Simulation summary

reaction Al(CH3CH(CH2)CH3)(iPr-amd)* → Al(iPr-amd)* + CH3CH(CH2)CH3* on Al-terminated Ni2Al3(10-11), iPr-amd: N,N'-diisopropylacetamidinate | harmonic transition-state theory on optB88-vdW//rev-vdW-DF2 (remark: the same calculation in rev-vdW-DF2 missed its lab check on barriers; a much lower path may exist) | 200 °C forward rate constant, log10(k/s⁻¹): 0.8 | 300 °C forward rate constant, log10(k/s⁻¹): 3.3 | 400 °C forward rate constant, log10(k/s⁻¹): 5.1 | log10 of the site-normalized backward rate constant in s⁻¹ at unit coverages, 300 °C: 5.0
the reaction TiI4* → TiI3* + I* on Al-terminated Al3Ti(110) precovered with 5.7 C2H5 per nm², 1.4 nm² cell | harmonic transition-state theory on optB88-vdW//rev-vdW-DF2 (remark: the same calculation in rev-vdW-DF2 missed its lab check on clean surfaces' barriers; the saddle has no imaginary mode on a rigid slab; the program warned about an electronic state; the layer rearranges into a higher form than its reference, and a lower one may exist; may be too fast, as any rise to the separated fragments isn't counted) | 200 °C forward rate constant, log10(k/s⁻¹): 1.3 | 300 °C forward rate constant, log10(k/s⁻¹): 3.2 | 400 °C forward rate constant, log10(k/s⁻¹): 4.6 | log10 of the reactive sticking coefficient at 300 °C, neglecting site blocking by the layer: -8.5